Computed values

rev-vdW-DF2 gives SiCl₃OH* → SiCl₃* + OH* on tetragonal WSi₂(112) (Si-terminated) with 12.9 O/nm² preadsorbed (surface cell area 1.24 nm²) (remark: this method missed its lab check on clean surfaces' barriers; the surface itself rearranges; the layer rearranges into a higher form than its reference, and a lower one may exist; may include a further rebuilding of the surface; only an estimate, as no saddle converged) a reverse barrier referenced to the products adsorbed separately of 1.94 eV.